WTiN [P31m]
functional: GGA-PBEsol
bulk modulus K: 293 GPa

InBiF6 [R-3]
functional: GGA-PBEsol
bulk modulus K: 8 GPa

TaBaNO2 [P4mm]
functional: SevenNet-0+D3(BJ) (machine-learned potential)
bulk modulus K: 152 GPa

CuFr4Br3 [Cmmm]
functional: PET-MAD-S 1.6 (machine-learned potential)
bulk modulus K: 11 GPa